Computed values

According to r2SCAN, ordered Mg0.4Cd0.6Te [R3m, No. 160] (uniaxial strain ε = +1% along [0001]) has a ⟨ε⊥⟩ of -0.279 %.
According to SevenNet-l3i5 (machine-learned potential), α-AlLiO2 has a shear modulus (VRH average) of 90.68 GPa, a Hill-averaged Young's modulus of 224.1 GPa, an elastic stiffness c11 of 368.0 GPa, an elastic stiffness c12 of 96.60 GPa, an elastic stiffness c13 of 35.73 GPa and an elastic stiffness c33 of 242.7 GPa.
According to PBE+U, Cu3F8Li2Mn [R-3m, No. 166] has a lattice parameter a of 6.197 Å and a cell parameter along the c axis of 15.55 Å.
According to SevenNet-0 (machine-learned potential), Al3NiPtRh [P3m1, No. 156] has a lowest Γ-point phonon frequency excluding acoustic modes (imaginary reported as negative) of 53.63 cm-1.
At the WC level, CuZrO3 [R3] (remark: not the ground state; doubtful: it includes the strain energy of another functional's geometry) shows a formation enthalpy of -2.2 eV per atom.
According to PBE+U, CoSb2O4 [P42/mbc] has a lattice parameter a of 8.571 Å and a cell parameter along the c axis of 6.106 Å. Measurements on it find a = 8.51, c = 5.92 Å (PbPb2O4 type).
According to MACE-MPA-0 (machine-learned potential), CaCdGa2Pd [P4/nmm, No. 129] (remark: without LO-TO splitting) has a highest optical phonon frequency at Γ of 183 cm-1.
At the RPBE level, Cu4K3Mo4N8Na [I-4m2, No. 119] (at 6 GPa) shows a calculated energy gap of 0.0 eV.
According to PBE, AgCuNiSn [Pmm2, No. 25] (remark: doubtful: it includes the strain energy of another functional's geometry) has a formation enthalpy of 0.0 eV per atom.
According to r2SCAN, AuCu3-type Ga3Lu (uniaxial strain ε = +4.5% along [111]) has a lowest Γ-point phonon frequency excluding acoustic modes (imaginary reported as negative) of 81.77 cm-1.
At the r2SCAN level, As2In3P [C222, No. 21] shows an average volume per atom of 28 Å3/atom.
At the r2SCAN level, AlGa5N6 [Cm, No. 8] (remark: doubtful: it includes the strain energy of another functional's geometry) shows a formation enthalpy of -0.8 eV per atom.